{"compound": "bismuth copper selenide Bi2Cu2Se5", "space_group": "P3m1, trigonal", "system": "NM calculation", "method": "r²SCAN+rVV10", "theoretical density [g/cm³]": 6.92, "cohesive energy of the solid [eV atom⁻¹]": 3.26, "N(EF) [per eV per atom]": 0.488}
{"compound": "(C6H8ON5)(NO3)", "space_group": "P-1, triclinic", "method": "HSE", "computed Eg (direct) [eV]": 4.28}
{"compound": "hafnium titanium vanadium telluride Hf2TiVTe2", "space_group": "P4mm, tetragonal", "method": "r²SCAN+D4", "theoretical density [g/cm³]": 8.59, "decomposition energy (negative if stable) [meV atom⁻¹]": 89, "N(EF) [per eV per atom]": 0.31}
{"compound": "AgMgAsS3", "space_group": "P2_13, cubic", "method": "HSE", "computed VBM–CBM gap [eV]": 3.0}
{"compound": "HfSe2S", "space_group": "P2_1/m, monoclinic", "method": "r²SCAN", "total magnetic moment per atom [μB/atom]": 0.0}
{"compound": "barium ruthenium oxide Ba4Ru6O19", "space_group": "I23, cubic", "method": "SCAN", "computed VBM–CBM gap [eV]": 0.6}
{"compound": "GeAsSe", "space_group": "Pnna", "system": "neutral Se vacancy", "method": "HSE06+D3", "vacancy-induced change in total magnetic moment [Bohr magnetons]": 0.00}
{"compound": "hafnium mercury nitride Hf5Hg3N3", "space_group": "P3m1, trigonal", "method": "r²SCAN", "total magnetic moment per atom [μB/atom]": 0.0}
{"compound": "Rb2Lu2Ti3O10", "space_group": "P21/c", "method": "r²SCAN", "volume per atom [Å^3/atom]": 13}
{"compound": "SrLa22ThOTe47", "space_group": "P1, triclinic", "system": "(001)-oriented surface", "method": "r²SCAN", "remark": "on the OTe11 side of (001), N next to La, H to O", "kinetic barrier to dissociative adsorption of NH3 gas with the r2SCAN meta-GGA [eV]": 0.02, "r2SCAN activation energy for dissociation of adsorbed NH3 [eV]": 1.23, "NH3 dissociation TS energy (r2SCAN) [eV]": 0.02, "adsorption energy ΔE_ads of NH3 dissociated into neighboring fragments, calculated with r2SCAN [eV]": -0.07}
{"compound": "Rb2Cu2TeS", "space_group": "Pmmn, orthorhombic", "method": "r²SCAN", "volume per atom [Å^3/atom]": 34}
{"compound": "ZnGaIO6", "space_group": "P42nm", "system": "(110) surface, against: GaN", "method": "band alignment in DD-RSH-CAM (as a correction to r²SCAN+rVV10)", "DD-RSH-CAM barrier height Φe for electrons coming from GaN [eV]": -3.70, "hole injection barrier from GaN (DD-RSH-CAM) [eV]": 4.00, "lower of the electron and hole barriers from GaN calculated with DD-RSH-CAM [eV]": -3.70}
{"compound": "Cs12Ag5BiCuV5Te24", "space_group": "P1, triclinic", "system": "(012)-oriented surface", "method": "r²SCAN+rVV10", "remark": "perhaps lowered by a distortion", "surface energy per unit area [J/m^2]": 0.2}
{"compound": "zirconium gallium silicide Zr4GaSi7", "space_group": "Imm2, orthorhombic", "method": "r²SCAN", "bulk modulus K [GPa]": 129}
{"compound": "ReN2H", "space_group": "Pmn2_1, orthorhombic", "method": "HSE", "computed Eg (direct) [eV]": 2.36}
{"compound": "Zn47Cr15Zr2N64", "space_group": "Cm", "system": "compare: mixture", "method": "RPBE", "RPBE equilibrium volume [Å^3/atom]": 12.13, "E_form (GGA-RPBE) [eV atom⁻¹]": -0.041}
{"compound": "Li8Sr3Ca3CuP3N12", "space_group": "P21", "method": "HSE", "volume per atom [Å^3/atom]": 12}
{"compound": "Ag", "space_group": "Amm2, orthorhombic", "method": "r²SCAN+rVV10", "heat of formation [eV atom⁻¹]": 0.1}
{"compound": "silver oxide Ag3O", "space_group": "P-31m, trigonal", "method": "r²SCAN", "heat of formation [eV atom⁻¹]": -0.1}
{"compound": "ordered Mg2.4Zn0.6Pt2", "space_group": "R3m, rhombohedral", "method": "r²SCAN", "theoretical density [g/cm³]": 9.56, "decomposition energy (negative if stable) [meV atom⁻¹]": 97, "cohesive energy of the solid [eV atom⁻¹]": 3.96, "N(EF) [per eV per atom]": 0.24}
{"compound": "Ag2TiS3", "space_group": "P31m", "method": "r²SCAN+rVV10", "heat of formation [eV atom⁻¹]": -0.8}
{"compound": "Hf2Ta2B2C3", "space_group": "P-6m2, hexagonal", "method": "r²SCAN", "heat of formation [eV atom⁻¹]": -0.9}
{"compound": "zinc platinum oxide ZnPt2O6", "space_group": "P4_2/mnm, tetragonal", "method": "r²SCAN", "total magnetic moment per atom [μB/atom]": 0.0}
{"compound": "RbDySe2", "space_group": "R-3m", "method": "HSE", "remark": "4f levels left out", "computed VBM–CBM gap [eV]": 2.7}
{"compound": "ordered Sc0.25Al0.75N", "space_group": "Cm, monoclinic", "method": "r²SCAN", "theoretical density [g/cm³]": 3.33, "decomposition energy (negative if stable) [meV atom⁻¹]": 157, "cohesive energy of the solid [eV atom⁻¹]": 5.86}
{"compound": "MgVRuIr", "space_group": "F-43m", "system": "(110) surface", "method": "r²SCAN", "surface energy per unit area [J/m^2]": 2.5}
{"compound": "zinc chloride ZnCl2", "space_group": "P4_2/mnm, tetragonal", "method": "an optimally tuned hybrid with spin-orbit coupling", "computed VBM–CBM gap [eV]": 6.0}
{"compound": "W-Ru-Os-Ir compound W5RuOsIr5", "space_group": "P2/m, monoclinic", "system": "(001)-oriented surface, slab: large", "method": "RPBE", "RPBE-calculated nitrogen adsorption energy ΔE_N* [eV]": -1.24, "RPBE-calculated oxygen adsorption energy ΔE_O* [eV]": -0.47, "difference in energy of adsorption (N minus O) at the GGA-RPBE level [eV]": -0.78}
{"compound": "Sm4RhSn4", "space_group": "C2/m", "system": "(20-1) surface", "method": "GGA-PBEsol", "surface energy per unit area [J/m^2]": 0.8}
{"compound": "Pd-Be-Al compound Pd3BeAl2", "space_group": "Cmmm, orthorhombic", "method": "GGA-PBEsol", "bulk modulus K [GPa]": 174}
{"compound": "Sc-Co-Ga compound Sc9Co3Ga4", "space_group": "Pm-3m, cubic", "method": "r²SCAN", "largest atomic magnetic moment [Bohr magnetons]": 1.76, "saturation magnetic polarisation Js [T]": 0.05, "magnitude of the spin polarization at the Fermi level [%]": 60, "magnetic energy difference ΔE = E_other − EFM (lowest-energy other order) [meV per magnetic atom]": -26}
{"compound": "ordered Mg0.25Zn0.75Se", "space_group": "P-43m, cubic", "method": "a fit to the RPA's screening (on r²SCAN's bands)", "screening parameter [Å⁻¹]": 1.20}